DFT results

1. TiSiO$_4$ [I$\bar{4}$m2, #119]: PET-OMat-S (machine-learned potential) mean atomic volume 10.3 A^3/atom